Calculated properties

Compound, Space group, Case, lab value, Functional, Result
KBe2PS, I4mm, -, -, r2SCAN meta-GGA, net spin moment 0.00 μB per atom
cubic perovskite AgNiF3, Pm-3m, start: HSE06, -, G0W0 from HSE06, G₀W₀(HSE06) fundamental gap 5.01 eV; minimum spin-conserving direct band gap (HSE06+G0W0) 5.07 eV; exchange splitting of the conduction band minimum from G0W0 on top of HSE06 0.00 eV; splitting between majority- and minority-spin valence band edges in HSE06-based G0W0 0.00 eV
ReNCl5, #2, -, -, r2SCAN+rVV10, V/N 22.6 Å³/atom
beta-ferric orthophosphate, -, -, "FePO4 (α, P3121): density = 3.05 g/cm³", r2SCAN+U, ρ_calc 2.60 g/cm^3; E_compound − E_competing phases 39 meV/atom
Ag2CoF6, #7, -, -, r2SCAN meta-GGA, highest magnetic moment on any atom 2.92 μ_B; net magnetization 0.00 T
KCoCl4, #15, -, -, r2SCAN+rVV10, net spin moment 0.00 μB per atom
Na2HgSnS4, #82, -, -, r2SCAN meta-GGA, formation energy from the elements -0.80 eV/atom
NH4TiOF3, #28, -, -, r2SCAN+rVV10, ρ_calc 2.61 g/cm^3; E_compound − E_competing phases 44 meV/atom; E_coh 4.47 eV/atom